Calculated properties

[DFT-PBEsol] hydroxylated (101) face of α-cristobalite SiO2 with 4.9 OH nm⁻² present as single silanols, band of the Si-O stretch of O bonded to Mo and Si (mixed with the Mo-O stretch of O bonded to Mo and Si; one mode per cell) at the reacting site after the step O-MoCl4* + H2O → O-MoCl3(OH)* + HCl (earlier: MoCl5 binds at O-H and loses Cl as HCl), 1.6 nm² cell (remark: not checked against measurements; the product may have lower forms): surface-normal component of the infrared intensity per cell = 340 km/mol